Within r2SCAN+rVV10, La3BiTe3 in R-3 is found to have an electron density of states mass of 0.79 m_e, an effective density of conduction states at 300 K of 1.7e+19 per cm³, a distance to the next conduction band of 0.11 eV, a hole mass of 0.88 m_e, a hole density of states mass of 3.4 m_e and an effective density of valence states at 300 K of 1.6e+20 per cm³.

Zn2PdO4 in P4122 was studied in r2SCAN, where its electron density of states mass equals 2.3 m_e, its effective density of conduction states at 300 K equals 8.8e+19 per cm³, its distance to the next conduction band equals 0.00 eV, its hole mass equals 5.9 m_e, its hole density of states mass equals 16 m_e and its effective density of valence states at 300 K equals 1.6e+21 per cm³.

RbIn2PuI6 in R3 was studied in r2SCAN+rVV10, where its electron density of states mass equals 18 m_e, its effective density of conduction states at 300 K equals 2e+21 per cm³, its distance to the next conduction band of its spin equals 0.01 eV, its hole mass equals 0.90 m_e, its hole density of states mass equals 0.84 m_e and its effective density of valence states at 300 K equals 1.9e+19 per cm³.

Within r2SCAN+U, FeAsO4 in Imma is found to have an electron density of states mass of 13 m_e, an effective density of conduction states at 300 K of 1.1e+21 per cm³, a distance to the next conduction band of its spin of 0.00 eV, a hole mass of 3.0 m_e, a hole density of states mass of 5.0 m_e and an effective density of valence states at 300 K of 2.8e+20 per cm³.

GeSe in I4/m was studied in r2SCAN+rVV10, where its electron density of states mass equals 1.8 m_e, its effective density of conduction states at 300 K equals 6.3e+19 per cm³, its distance to the next conduction band equals 0.41 eV, its hole mass equals 0.25 m_e, its hole density of states mass equals 2.5 m_e and its effective density of valence states at 300 K equals 1e+20 per cm³.

Within r2SCAN+rVV10, (C4N2S6F4)(AsF6)2 in P-1 is found to have an electron density of states mass of 6.8 m_e, an effective density of conduction states at 300 K of 4.4e+20 per cm³, a distance to the next conduction band of 1.50 eV, a hole mass of 9.1 m_e, a hole density of states mass of 9.7 m_e and an effective density of valence states at 300 K of 7.6e+20 per cm³.

Within r2SCAN, BaNdNpO6 in P-31c is found to have an electron density of states mass of 40 m_e, an effective density of conduction states at 300 K of 6.4e+21 per cm³, a distance to the next conduction band of 0.00 eV, a hole mass of 4.7 m_e, a hole density of states mass of 8.7 m_e and an effective density of valence states at 300 K of 6.4e+20 per cm³.

KMnF6 in P-1 was studied in r2SCAN+U, where its electron density of states mass equals 4.7 m_e, its effective density of conduction states at 300 K equals 2.6e+20 per cm³, its distance to the next conduction band of its spin equals 3.47 eV, its distance to the conduction bottom of the other spin equals 2.47 eV, its hole mass equals 7.2 m_e and its hole density of states mass equals 8.4 m_e.

Within r2SCAN+U+rVV10, CsKTi2Br8 in P-1 is found to have an electron density of states mass of 12 m_e, an effective density of conduction states at 300 K of 9.8e+20 per cm³, a distance to the next conduction band of its spin of 0.00 eV, a distance to the conduction bottom of the other spin of 0.74 eV, a hole mass of 9.8 m_e and a hole density of states mass of 4.2 m_e.

LuAg(CO3)2 in C2/c was studied in r2SCAN, where its electron density of states mass equals 0.81 m_e, its effective density of conduction states at 300 K equals 1.8e+19 per cm³, its distance to the next conduction band equals 1.66 eV, its hole mass equals 13 m_e, its hole density of states mass equals 15 m_e and its effective density of valence states at 300 K equals 1.5e+21 per cm³.

C30H12F6N2O2S4 in P-1 was studied in r2SCAN+rVV10, where its electron density of states mass equals 6.2 m_e, its effective density of conduction states at 300 K equals 3.9e+20 per cm³, its distance to the next conduction band equals 0.95 eV, its hole mass equals 14 m_e, its hole density of states mass equals 12 m_e and its effective density of valence states at 300 K equals 1.1e+21 per cm³.

Cs3Tb2DyS6 in C2/m was studied in r2SCAN+rVV10, where its electron density of states mass equals 1.2 m_e, its effective density of conduction states at 300 K equals 3.1e+19 per cm³, its distance to the next conduction band equals 0.58 eV, its hole mass equals 0.98 m_e, its hole density of states mass equals 1.9 m_e and its effective density of valence states at 300 K equals 6.4e+19 per cm³.